At the LAK on r2SCAN geometries level, an O atom (bonded to 1 In, 1 Ga and 2 Zn; 3.85 Å from the defect) at an O vacancy holding two H (charge 0; as two H on metals; the missing O was bonded to 1 In and 2 Ga; nearest metals Ga at 2.0 Å, Ga at 2.0 Å, In at 2.4 Å, Zn at 2.9 Å and Zn at 3.0 Å) in amorphous InGaZnO4 (remark: such values missed their lab check; a learned potential made the glass) shows a C_Q(¹⁷O) of -2.08 MHz.